DFT results

OH-terminated m-HfO2(-111) (terminal OH: 2.3 nm⁻², bridging OH: 2.3 nm⁻²), surface Hf atom (bonded to 6 O, and to Cl of the adsorbate; 1.6 Å below the adsorbate-free surface's top heavy atom; one of 2 alike) beside the adsorbed product of the step O-H* + SiCl4 → O-SiCl3* + HCl, adsorbate coverage of 0.76 per nm²
functional: PBEsol ΔSCF on r2SCAN+rVV10 geometries
remark: its lab check passed, but had no case like this; its calibration, in a metal, may not carry over; the product may have lower forms; less sure for a transition metal in a compound
EB(Hf 4f7/2) (adsorbate-free surface E_vac = 0, calibrated to one experimental line): 21.19 eV